First-principles data

compound & symmetry & system & theory & remark & valence band maximum below the vacuum level [eV] & experiment \\
\hline
clathrate-I silicon(100) surface & - & terminated by 2 Si, with 4 Si beneath, from the bulk band edges & HSE06 hybrid DFT & - & 5.72 & Si (diamond, Fd-3m): ionisation energy 5.3 eV (single crystal, (100) face, clean 2x1 reconstructed surface) \\
C26H28CdN4O8(10-1) surface & P-1 & terminated by H (out of HO), with H (out of CH3), C, CH, C (out of CH), H (out of CH), C, CH2 (out of CH3), O, H, CH, O (out of HO) and CH4N beneath, from the bulk band edges & r2SCAN+rVV10 & - & 5.51 & - \\
IrYO4(10-1) surface & P21/c & terminated by 2 O, with O beneath, from the bulk band edges & HSE06 hybrid DFT & - & 6.71 & - \\
SrMnSe2O6(010) surface & P21/c & O-terminated, with half a plane of Se, O and SrO beneath, from the bulk band edges & HSE06 hybrid DFT & - & 7.30 & - \\
Cu2MgSiSeS3 & Cm & (111) surface, ending in S over Si, S and Cu, from the bulk band edges & HSE06 hybrid DFT & - & 6.03 & - \\
NbSr6O8(111) surface & Fm-3m & terminated by half a plane of Sr, with O beneath, from the bulk band edges & HSE06 hybrid DFT & - & 3.16 & - \\
Bi2O6S(20-1) surface & C2/c & O-terminated, with 2 O beneath, from the bulk band edges & HSE06 hybrid DFT & - & 7.21 & - \\
MoMnSr2O6(001) surface & P21/c & terminated by 2 O, with MnMo beneath, from the bulk band edges & r2SCAN+U & - & 5.16 & - \\
La2SnO2S3 & Pnma & (010) surface, ending in half a plane of SnS over S, from the bulk band edges & r2SCAN meta-GGA & - & 5.95 & - \\
ZnCd7Te8(100) surface & F-43m & terminated by half a plane of Cd, with 4 Te beneath, from the bulk band edges & HSE06 hybrid DFT & - & 5.48 & - \\
Ga4CdAs4S(01-120) surface & R3m & S-terminated, with CdGa4As4 beneath, from the bulk band edges & r2SCAN meta-GGA & - & 5.22 & - \\
double perovskite NbTmBa2O6(111) surface & - & terminated by half a plane of Tm, with BaO3 beneath, from the bulk band edges & r2SCAN meta-GGA & 4f levels left out & 3.25 & - \\